Computed values

r2SCAN predicts that CaCuMg4 (space group Pmma, #51) has an absorption cross section per unit volume of a small sphere in water from 400 to 700 nm of 15 μm²/μm³ and an absorption cross section per unit volume of a small sphere in water from 700 to 1350 nm of 3.4 μm²/μm³.
r²SCAN+rVV10 predicts that AsLa4PTe2 (space group P2/m, #10) has a compression modulus of 67 GPa.
r²SCAN+U gives CoO6Sr4 (space group R-3c, #167) an electron DOS effective mass of 3.6 m_0, a CB effective density of states at 300 K of 1.7e+20 per cm³, an energy offset of the next same-spin conduction band of 0.00 eV, a separation between Ec↑ and Ec↓ of 0.31 eV, an effective mass of holes of 2.6 m_0 and a valence-band density-of-states effective mass of 1.6 m_0.
r2SCAN gives Au2InPd (space group P4/mmm, #123) a dNN(Au–Au) of 2.88 angstrom and a nearest-neighbour Pd–In distance of 2.88 angstrom.
r2SCAN gives AsCdHSr (space group P63mc, #186) a CBM effective mass of 0.18 m_0.
r2SCAN predicts that Co3Si2Ti2 (space group R3m, #160) has a Bader partial charge averaged over Ti sites of 1.42 e, a Bader partial charge averaged over Co sites of -0.77 e and a Bader partial charge averaged over Si sites of -0.28 e.
r²SCAN+rVV10 predicts that AsBSe4 (space group I-4, #82) has a C11 of 56.5 GPa, a C12 of 1.4 GPa, a C13 of 29.9 GPa, a C33 of 51.7 GPa, a C44 of 33.0 GPa and a C66 of 13.7 GPa.
r²SCAN+rVV10 predicts that Bi3Er5 (space group Pnma, #62) has a mean atoms-in-molecules (AIM) basin volume for Er of 20.6 Å^3 and a mean atoms-in-molecules (AIM) basin volume for Bi of 40.1 Å^3.